Computed values

Mo on Si(001) by r2SCAN with HSE06 band edges → Schottky barrier height for electrons 0.44 eV, Schottky barrier height for holes 0.68 eV [experiment: Mo on Si: Schottky barrier for electrons 0.68 eV (single crystal, (111) face, n-type, I-V), Schottky barrier for holes 0.42 eV (p-type Si)]
ErSi on AlGaN2(000-1) by r2SCAN with HSE06 band edges (remark: this method failed its lab check; 4f levels left out) → Schottky barrier height for electrons 1.99 eV, Schottky barrier height for holes 2.19 eV
PtPb4 deposited on AlAs(001) by r2SCAN with HSE06 band edges (remark: this method failed its lab check) → Schottky barrier height for electrons 1.27 eV, Schottky barrier height for holes 0.72 eV
MAX-phase Ti2AlN(0001) contact on trirutile MgSb2O6(101) by r2SCAN+rVV10 with HSE06 band edges (remark: this method failed a lab check: a barrier's change between two metals on one substrate) → Schottky barrier height for electrons -0.17 eV, Schottky barrier height for holes 3.44 eV
TiSi on Ga2AsSb(001) by r2SCAN with HSE06 band edges (remark: this method failed a lab check: a barrier's change between two contacts on one III–V crystal; this method failed a lab check: a barrier's change between two nitrides or other such compounds on Si or Ge) → Schottky barrier height for electrons 0.19 eV, Schottky barrier height for holes 0.22 eV
rhombohedral Y2C(0001) contact on rhombohedral SrCN2(01-12) by r2SCAN+rVV10 with HSE06 band edges (remark: this method failed a lab check: a barrier's change between two metals on one substrate) → Schottky barrier height for electrons 0.83 eV, Schottky barrier height for holes 3.57 eV
B_Si substitutional defect at the C54 TiSi2(010)/Si(001) interface, 1.35×10¹⁴ per cm² by r²SCAN (remark: another sort of site lies lower; an idealized interface; this method failed its lab check) → electron Schottky barrier height 0.48 eV, SBH for holes 0.30 eV
P63/mmc Ru(0001) on P63/mmc GaS(0001) by r2SCAN+rVV10 with HSE06 band edges (remark: this method failed a lab check: a barrier's change between two metals on one substrate) → Schottky barrier height for electrons 0.68 eV, Schottky barrier height for holes 1.59 eV